Crystal, Space group, System, Functional, Remark, Result
Al3Ni, Pnma, "interstitial O next to a vacancy of Al, vacancy on the 4c Al site", RPBE + defect scattering theory, not checked against measurements, "Δρ_0,avg/c in the dilute limit 44.2 μΩ cm per at.%"
amorphous Ga-Zn mixed oxide with a molar Ga-to-Zn ratio of 1:2, -, "Zn atom (bonded to 4 O; 3.61 Å from the defect) at an O vacancy holding two H (charge +2; as one H on metal and a hydroxyl; the missing O was bonded to 2 Ga and 1 Zn; nearest metals Ga at 1.9 Å, Ga at 1.9 Å, Ga at 2.9 Å, Zn at 3.0 Å and Zn at 3.3 Å)", r2SCAN, such values missed their lab check; a learned potential made the glass, ⁶⁷Zn NMR quadrupolar coupling parameter C_Q 19.1 MHz; asymmetry parameter η of the electric field gradient tensor 0.65
Mg_Ga defect near the Al2O3-on-GaN(0001) interface, -, "6.2 Å into the GaN from interface 1, the Ga face, (0001), of GaN against Al2O3", r2SCAN, one site in one model; shallow levels aren't counted, charge state stable throughout the band gap of GaN -1 e
"reconstructed α-cristobalite SiO2(101) bearing NH2, after adsorption of 4.9 HCl/nm²", -, 1.63 nm² cell, r2SCAN+rVV10, "the surface is metastable, as it has a lower form", Q_Bader (mean) of added H bound to 1 N 0.51 e; mean H-N bond distance for added H coordinated to 1 N 1.060 Å
gaseous Pt(CO)3, -, name: tricarbonylplatinum, G0W0@ωB97X-D3(BJ)//ωB97X-D3(BJ), not checked against measurements, "BE of occupied level 7 (levels counted from the highest, degeneracies grouped) 19.3 eV; BE of occupied level 8 (levels counted from the highest, degeneracies grouped) 19.6 eV; BE of occupied level 9 (levels counted from the highest, degeneracies grouped) 35.3 eV"
p(2×2)-O on Ru(0001) at a quarter monolayer in hcp hollows, -, "band of the O-C stretch of CH3 bonded to O (one mode per cell) at the reacting site after the step MeOH → OMe* + H* (MeOH dissociates at a bond to H), 1.0 nm² cell", r2SCAN+rVV10, such values missed their lab check in r2SCAN+rVV10; the product may have lower forms, harmonic vibrational frequency 1008 cm-1; harmonic wavenumber ν̃ of the deuterated analogue (D instead of H) 995 cm-1
Co on Pd's site in free-standing monolayer PdS2 (pentagonal), -, -, HSE06, -, stable charge state at midgap Fermi level 0.00 e; single stable charge state 0.00 e
Si0.5Ge0.5(100)-(2×1):H surface (initially one H per dimer atom) with HF added at a coverage of 3.3 nm⁻², -, "recoil ejection of F from the surface, kick along the outward normal to the F atom, which has 1 F-Si bond to the surface and is outermost, 1.22 nm² cell at 0 K, one trajectory after a recoil of 8.195 eV", r2SCAN molecular dynamics, -, surface-normal KE of F (t = 76.06 fs) 0.74 eV
amorphous Ga-Zn oxide (Ga:Zn = 2:1), -, "Ga atom (bonded to 5 O; 3.54 Å from the defect) at interstitial H (charge -1; as H on metal; nearest metals Zn at 1.7 Å, Ga at 1.7 Å, Ga at 2.8 Å, Ga at 3.0 Å and Ga at 3.4 Å)", r2SCAN, "not checked against measurements; a learned potential made the glass; usually not the lowest form at this charge; without the cell's charged background, about 0.2 eV higher per unit of positive charge; with the core hole its sign may differ", "ΔE_B(Ga 1s, initial state) with respect to the pristine-film Ga average -0.23 eV; change in the atom's initial-state Ga 1s binding energy on introducing the defect -0.06 eV"
amorphous Ga-Zn oxide (Ga:Zn = 5:1), -, "Ga atom (neighbours O at 1.87, 1.87 and 1.95 Å; H at 1.57 Å; nearest metal Ga at 3.01 Å; 1.57 Å from the defect) at an O vacancy holding two H (charge +2; as one H on metal and a hydroxyl; the missing O was bonded to 2 Ga and 1 Zn; nearest metals Ga at 1.8 Å, Ga at 2.1 Å, Zn at 2.5 Å, Ga at 2.9 Å and Ga at 3.1 Å)", r2SCAN ΔSCF, "not checked against measurements; a learned potential made the glass; without the cell's charged background, about 0.2 eV higher per unit of positive charge", core-electron binding energy shift ΔCEBE of Ga 2p from the Ga mean in the defect-free film 0.52 eV
"HfSi(210) surface reaction SiClI3* → SiClI2* + I* (Si-terminated slab, cell edges b < c < a)", -, -, rev-vdW-DF2, this method missed its lab check; it probably has a faster way to split, transition-state energy relative to the gas-phase reactant -3.03 eV
Ag_6 cluster on 1L-MoSe2, -, "lowest form found, unreacted with the surface", PBEsol, the same calculation in r2SCAN+rVV10 missed its lab check, "cluster binding energy per atom vs. separated adatoms on the surface (positive = bound) 1.12 eV; energy required to detach a single atom from the cluster onto the bare surface as an isolated adatom 1.97 eV; excess energy per atom relative to the bulk metal 1.15 eV; per-atom atomization energy of the supported cluster, to free atoms and the bare surface 1.94 eV; E_frag (4 + 2 atoms, fragments adsorbed) 2.16 eV; E_frag (3 + 3 atoms, fragments adsorbed) 2.44 eV"
zinc-blende GaAs, F-43m, "pair made of Mg replacing Ga and a vacant As site, charge +1, spin 1/2, about C3v symmetry, nucleus: Ga with 4 As at 2.46 to 2.48 Å, 3.82 Å from the atom with the most spin, mean of 6 alike", PBEsol on HSE06 geometries, this charge is never the stable one; not fully relaxed; the isotropic part lacks core polarization, ⁶⁹Ga isotropic hyperfine coupling 36.1 MHz; axial hyperfine coupling constant b of ⁶⁹Ga (with A∥ = a + 2b) 1.70 MHz
"Si3H8(ads) → SiH3SiHSiH3(ads) + H(ads) on Si-terminated TaSi2(10-12), CH3O-precovered at 7.9 nm⁻²", -, 1.53 nm² cell, r2SCAN+rVV10//rev-vdW-DF2, "the same calculation in rev-vdW-DF2 missed its lab check on clean surfaces' barriers; the surface itself rearranges; the layer rearranges into a lower form than its reference; an adsorbed state may be short-lived; it may split as it lands; the layer has a lower arrangement that the search missed; counts from the reactant's rearranged layer; the top may be too high, as its layer is in a higher form than the reactant's; the search may have missed a lower arrangement of the layer; may include a further rebuilding of the surface; getting through the layer probably has a higher barrier; only an estimate, as no saddle converged; further bonds break past the saddle", activation energy (E_a) relative to the adsorbed reactant state 1.44 eV
β-Si3N4, -, "Hg replacing Si, charge -3, spin 1/2, about Cs symmetry, nucleus: N with 3 Si at 1.74 to 1.79 Å, 2.61 Å from the atom with the most spin", r2SCAN on HSE06 geometries, this charge is never the stable one; in a test radical the isotropic part was over 25% off the all-electron value, a_iso(¹⁴N) 11.2 MHz; ¹⁴N anisotropic hyperfine constant b (A∥ = a + 2b) 4.74 MHz
MgZnO2 in space group Pmc2₁ doped to 2.6×10²¹ cm⁻³ with Ce on the Zn sublattice (12.5% of sites), -, "ordered alloy, periodic array of neutral dopants, at the undoped r2SCAN lattice, no spin-orbit coupling", LAK on r2SCAN geometries, not checked against measurements, height of the Fermi level above the conduction band bottom for rigid-band doping of the pure crystal to the same free-electron density 1.553 eV; density of states at the Fermi energy for a rigid-band model of the pristine host with equal electron density 3.4e+21 per eV per cm³
In3AlAs4, P-43m, "Bi on In's site, an ordered alloy", r2SCAN+rVV10, -, bismuth Bader net charge at a total defect charge of +2 0.63 e; bismuth Bader net charge at a total defect charge of +1 0.67 e; bismuth Bader net charge at a total defect charge of 0 0.72 e
GaP, F-43m, "in shear on (111) along [-1-12], other stresses relaxed", r2SCAN, -, d(Ga–P) of the most stretched bond at shear strain γ = 17.5% 2.402 Å; d(Ga–P) of the most stretched bond at shear strain γ = 21% 2.425 Å; d(Ga–P) of the most stretched bond at shear strain γ = 24.5% 2.457 Å; d(Ga–P) of the most stretched bond at shear strain γ = 28% 2.496 Å; d(Ga–P) of the most stretched bond at shear strain γ = 30.2% 2.526 Å; d(Ga–P) of the most stretched bond at shear strain γ = 31.5% 2.545 Å
monoclinic HfO2, -, "pair made of C replacing O and Sc replacing Hf, charge +2, spin 1/2, on the O site with 3 Hf at a mean 2.08 Å, about C1 symmetry, nucleus: O with 1 C at 1.42 Å and 3 Hf at 2.20 to 2.56 Å, 1.42 Å from the atom with the most spin", HSE06, -, spin-up minus spin-down p occupation in the atom's PAW sphere 0.052 electrons
beta-Ga2O3, C2/m, "Au on Ga's site, charge -1, spin 1/2, on the Ga site with 6 O at a mean 2.00 Å, about C1 symmetry, nucleus: O with 2 Ga at 1.80 Å and 1 Au at 2.09 Å, 2.09 Å from the atom with the most spin", r2SCAN on HSE06 geometries, -, ¹⁷O quadrupole coupling constant 7.41 MHz; Voronoi atomic spin population ρ 0.085 electrons
amorphous In-Ga-Zn oxide (In:Ga:Zn = 1:2:1), -, "O atom (bonded to 2 Ga and 1 Zn; 3.90 Å from the defect) at an O vacancy holding two H (charge +2; as one H on metal and a hydroxyl; the missing O was bonded to 2 In, 1 Ga and 1 Zn; nearest metals Zn at 2.0 Å, In at 2.2 Å, In at 2.3 Å, Ga at 2.5 Å and In at 3.4 Å)", HSE06 on r2SCAN geometries, such values missed their lab check; a learned potential made the glass, ¹⁷O quadrupole coupling constant (C_Q) 5.18 MHz
HfSiO4, I4_1/amd, "La replacing Hf, charge +1, spin 1, about C1 symmetry, nucleus: O with 1 Si at 1.60 Å, 1 Hf at 2.12 Å and 1 La at 2.44 Å, 2.42 Å from the atom with the most spin", HSE06, the defect's images may have set the spin's place, spin-up minus spin-down p occupation in the atom's PAW sphere 0.076 electrons
interstitial O near the interface of SiO2 on Si3N4, -, "1.5 Å into the amorphous Si3N4 from interface 2, bonded to 3 Si at charge +2, bonded to 2 Si at charge -2", r2SCAN, one site in one model; the defect moves or rebonds away from this site; its depth differs with its charge; the same calculation in HSE06 missed its lab check, "trap energy E_T − E_V for the 0/-2 transition, with respect to the a-Si3N4 valence band 1.27 eV"
oxygen vacancy near the a-La2O3/a-HfO2 interface, -, "0.5 Å into the amorphous La2O3 from interface 1, total charge +2, reaction: among the atoms of H in the O vacancy + H on a nearby anion, a step that breaks La-O, La-O, La-O, La-O, La-H, Hf-O, Hf-H and O-H and forms La-H, La-O, La-O, La-O, La-H, La-H, O-H, Hf-O and Hf-H", r2SCAN, one path at one site in one model; a more direct path may be much lower; may include a change elsewhere in the stack; not checked against measurements, barrier height for the reverse reaction 1.01 eV